Calculated properties

Q: What does DFT-PBE give for ZrSnH3 (space group Cmcm)?
A: The electronic density of states near the Fermi level (within about 0.4 eV) is 0.198 states/eV per atom.

Q: What does DFT-PBEsol give for Ti at the Al position in ScAl2Ga3As6 (space group P31m) (sublattice concentration 1/6)?
A: The cell length a is 7.084 Å, the unit cell dimension c is 6.628 Å, the average distance from the dopant site to its 4 nearest neighbors is 2.467 Å and the lattice volume change on a per-atom basis is 0.619 %.

Task: estimate the PBE+D3(BJ) result for a θ-Al2O3(100) slab (slab thickness = 17.4 Å) (remark: doubtful: it includes the strain energy of another functional's geometry).
Answer: γ_surf 0.96 J/m²
Experiment gives Al2O3 (phase not stated) a mean surface energy of 0.905 J/m² (polycrystal).

Task: estimate the DFT (LDA) result for an YScInN3(110) slab (space group I4mm) (slab thickness = 7.0 Å).
Answer: ionization potential (IP) 4.07 eV

Task: estimate the hybrid DFT (HSE06) result for RbLi2H3 (space group P-3m1).
Answer: calculated largest energy gap near the Fermi level 3.409 eV and calculated electronic gap between occupied and empty levels 3.409 eV

Task: estimate the DFT-PBE result for MgMnRh4O8 (space group F-43m).
Answer: calculated band gap 0.78 eV

Q: What does DFT-PBE give for HfZrSi2S2 (space group Imma)?
A: The volume is 17.0 Å3/atom.

Q: What does HSE06@PBE give for a neutral Ge vacancy in a sheet of SnGeS4 (supercell of 24 atoms) (remark: doubtful)?
A: The calculated largest energy gap near the Fermi level is 1.542 eV.

Q: What does HSE06@PBE give for a sheet of 3R-MoS2 (space group R3m) (2 layers)?
A: The calculated direct band gap is 2.201 eV.

Q: What does DFT (r2SCAN) give for N at the O position (site 1 of 7) in Mg3Zn4O7 (space group Cm) (14.3% N substitution)?
A: The calculated largest energy gap near the Fermi level is 1.617 eV and the calculated electronic gap between occupied and empty levels is 0.000 eV.

Q: What does DFT (LDA) give for TiMoW2Fe8 (space group P3m1)?
A: The volume is 11.4 Å3/atom.

Task: estimate the non-SCC DFTB (tight binding) result for the (100) surface of alpha-cristobalite SiO2 (space group P41212) (7.5 Å film).
Answer: γ_surf 0.56 J/m²
Experiment gives SiO2 (phase not stated) a mean surface energy of 0.307 J/m² (silica).